LaHfNO2 (I212121), at 2.5 GPa
functional: GGA-PBEsol
V/N: 13.4 Å3/atom